crystal  symmetry  functional  magnetization M [Bohr magnetons per atom]
FeNb2S6  Cc  DFT (LDA)  0.1